WC predicts that Te incorporated on the P sublattice in AlP (Imm2) (+0.8% biaxial strain in the (110) plane, 1/16 doping) (remark: doubtful: it includes the strain energy of another functional's geometry) has an energy of substitution of 1.27 eV.